- BaSrPd2As4 in Amm2: r²SCAN unscreened plasma energy of free electrons 4.06 eV, least unscreened plasma energy over polarisations 2.23 eV, lowest plasmon 12.13 eV, plasmonic quality −ε1/ε2 at 633 nm 0.32, sunlight absorbed by an opaque piece 45 %, daylight through a 10 nm film 48 %
- Ir1 Ni2 Sc1 in No. 123: r²SCAN unscreened plasma energy of free electrons 4.88 eV, least unscreened plasma energy over polarisations 4.58 eV, lowest plasmon 11.49 eV, sunlight absorbed by an opaque piece 39 %, daylight through a 10 nm film 15 %, width of hyperbolic range 0.00 eV